Simulation summary

[DFT (r2SCAN)] CoSbSe (space group P2/m), (20-1) surface: E_surf = 0.68 J/m^2
[DFT (r2SCAN)] aluminum orthotantalate (AlTaO4) (space group Cmmm): mass per unit volume = 7.29 g/cc, E_compound − E_competing phases = 57 meV per atom, atomization energy per atom = 6.97 eV per atom; vs observed: AlTaO4 (alumotantite, Pbcn): density = 7.47 g/cm³
[r²SCAN+rVV10] Cu2BeSnTe4 (space group I-4), (213)-oriented surface (remark: may be polar): E_surf = 0.56 J/m^2
[r²SCAN+rVV10] selenium(VI) fluoride (SeF6) (space group R-3), (11-29)-oriented surface: E_surf = 0.12 J/m^2
[DFT (r2SCAN)] La4Ni3Ru (space group Pmm2): formation energy per atom = -0.25 eV per atom
[r²SCAN+U] Ca12Fe4GaAl3Zr8Si4O48 (space group C2): incompressibility = 132 GPa
[DFT (r2SCAN)] Mn8Fe24Si32C (space group R3), no spin: formation energy per atom = -0.20 eV per atom
[DFT (r2SCAN)] CdIn2GeN4 (space group Pmn21), (110)-oriented surface: E_surf = 1.40 J/m^2
[DFT (r2SCAN)] Ti3VMo (space group P21/m), spin polarization neglected: mass per unit volume = 6.07 g/cc, atomization energy per atom = 4.90 eV per atom, N(E_F) = 1.112 per eV per atom
[HSEsol] Ca2SnSe4 (space group Cmmm): V/N = 27.9 Å3/atom
[DFT (r2SCAN)] Mn2Co3Si (space group P-3m1), elements: metals: minimum site-exchange energy of two unlike atoms = 0.45 eV
[DFT (r2SCAN)] BaPt3In2 (space group P6/mmm), (11-21) surface: work function φ = 3.80 eV
[hybrid DFT (HSE06)] gamma-calcium orthosilicate (space group Pnma): net magnetization = 0.00 Bohr magnetons per atom
[the study of a defect (r²SCAN, against HSE06's band edges)] Al2CS (space group I-42d), phosphorus substituting for sulfur (P_S): ΔH_f of the defect at E_F = E_VBM + E_g/2 in its most favorable growth limit = 1.47 eV
[DFT (r2SCAN)] Cu2InO4 (space group I41/a): incompressibility = 176 GPa
[hybrid DFT (HSE06)] indium orthotantalate (InTaO4) (space group Cmmm): theoretical direct gap E_g^dir = 4.14 eV
[DFT (r2SCAN)] NaPt3B (space group P6/mmm): net magnetization = 0.00 Bohr magnetons per atom
[DFT (r2SCAN)] Ac4AsTe3 (space group Cmmm): theoretical bandgap = 0.00 eV
[DFT (r2SCAN)] C4S2F12 (space group P21/c): high-frequency dielectric constant ε_∞ (r2SCAN) = 2.27
[hybrid DFT (HSE06)] FeZr11Sn4O32 (space group P1): theoretical bandgap = 2.23 eV
[DFT (r2SCAN)] LaFeGeH (space group P4/nmm): maximum local moment m_max = 2.81 Bohr magnetons, saturation magnetization = 0.00 T, abs(P(E_F)) = 0.00 %, FM stabilisation energy against the most favourable competing order = -101 meV per magnetic atom
[G₀W₀@r²SCAN] TlSmS2 (space group R-3m), against: water (remark: 4f levels left out): one-shot GW band gap = 2.75 eV
[r²SCAN+rVV10] CdZn3Ge4N8 (space group P1): net magnetization = 0.00 Bohr magnetons per atom
[r²SCANh] Ag11CuAl12Se12S12 (space group P1): V/N = 22.5 Å3/atom